Simulation summary

Within r2SCAN, the Si dangling bond backed by N_2O, with added Br, in the interface region of Si₄O₅N₂ on a Si(001) substrate (4.1 Å into the amorphous Si4O5N2 from interface 1) (remark: one site in one model; the site was built around H, so may be tight; a lower structure may be missing; not checked against measurements) is found to have a ΔE_pass (molecular Br₂ reference, E_F at Si midgap, negative if exothermic) of -0.31 eV and a ΔE_rxn for passivation (HBr in, 1/2 H₂ out, E_F at Si midgap, neg. = exothermic) of 0.22 eV.
Within r2SCAN, a Ga dangling bond (backed by two As and one O) with an added Br near the Al₂O₃/cation-terminated In₀.₅Ga₀.₅As(001) interface (0.4 Å into the In0.5Ga0.5As from interface 1, the upper cation-terminated (001) face of In0.5Ga0.5As against Al2O3) (remark: one site in one model; the site was built around H, so may be tight; a lower structure may be missing; not checked against measurements) is found to have a passivation energy ΔE_pass w.r.t. molecular Br₂ at E_F − E_VBM = E_g/2 in In₀.₅Ga₀.₅As (< 0 if exothermic) of -1.91 eV and a passivation energy E_pass (HBr in, 1/2 H₂ out, negative = exothermic) at midgap Fermi level of In₀.₅Ga₀.₅As of -1.38 eV.
Within HISS, a near-interface Si dangling bond (three N neighbours) with an extra Br, SiO₂ on Si₃N₄ (6.8 Å into the amorphous Si3N4 from interface 1) (remark: one site in one model; the site was built around H, so may be tight; a lower structure may be missing; not checked against measurements) is found to have an energy change on passivation, atoms exchanged with Br₂ molecules, Fermi level at midgap of amorphous Si₃N₄ (negative if exothermic) of -0.09 eV and a passivation energy relative to HBr less 1/2 H₂, E_F at midgap of amorphous Si₃N₄ (negative if exothermic) of 0.47 eV.
Within HSE06, a Si dangling bond (backed by three O) after Br addition, near the SiO₂/Si(110) interface (4.3 Å into the amorphous SiO2 from interface 2) (remark: one site in one model; the site was built around H, so may be tight; a lower structure may be missing; not checked against measurements) is found to have a ΔE_pass (molecular Br₂ reference, E_F at Si midgap, negative if exothermic) of -2.35 eV and a ΔE_rxn for passivation (HBr in, 1/2 H₂ out, E_F at Si midgap, neg. = exothermic) of -1.80 eV.